Calculated properties

Na₃NbSbO₂(PO₄)₃ (space group Cc) by r2SCAN meta-GGA => density 3.61 g/cm³, energy above competing phases 32 meV/atom, cohesive energy 5.17 eV/atom
LiPdBi (space group F-43m) by r2SCAN+rVV10 => density 8.58 g/cm³, energy above competing phases 67 meV/atom, cohesive energy 3.26 eV/atom, states at Fermi level 0.45 per eV per atom
cesium hafnium chloride (space group Fm3̄m) by r2SCAN+rVV10 => density 4.00 g/cm³, energy above competing phases -76 meV/atom, cohesive energy 4.20 eV/atom [experiment: density = 3.9 g/cm³ (single crystal)]
Mg₉NiCu₈Sn₉ (space group P31m) by r2SCAN meta-GGA => density 5.84 g/cm³, energy above competing phases 1 meV/atom, cohesive energy 3.18 eV/atom, states at Fermi level 0.36 per eV per atom
Ti2Mo2Hg (space group I4/mmm) by DFT-LDA => density 10.11 g/cm³, states at Fermi level 0.79 per eV per atom
V₂CS (space group P6₃/mmc) by r2SCAN meta-GGA => density 5.37 g/cm³, energy above competing phases 116 meV/atom, cohesive energy 5.82 eV/atom, states at Fermi level 0.68 per eV per atom
TiNi₂Cu (space group Pmmn) by r2SCAN meta-GGA => density 8.05 g/cm³, energy above competing phases 23 meV/atom, cohesive energy 4.80 eV/atom, states at Fermi level 0.51 per eV per atom
SbS2 (space group C2/m) by r2SCAN+rVV10 => density 4.09 g/cm³, energy above competing phases 21 meV/atom, cohesive energy 3.23 eV/atom
Na₃TeF (space group P6₃/mmc) by r2SCAN meta-GGA => density 3.49 g/cm³, energy above competing phases 3 meV/atom, cohesive energy 3.13 eV/atom
Tm₄IrHg₂Cd (space group P4/mmm) by r2SCAN meta-GGA => density 12.66 g/cm³, energy above competing phases 30 meV/atom, states at Fermi level 0.50 per eV per atom
Zn₃AsBr₃ (space group Pm) by r2SCAN+rVV10 => density 4.54 g/cm³, energy above competing phases 0 meV/atom, cohesive energy 2.52 eV/atom
RaGaGe₃H (space group R3m) by r2SCAN meta-GGA => density 6.22 g/cm³, cohesive energy 3.31 eV/atom, states at Fermi level 0.012 per eV per atom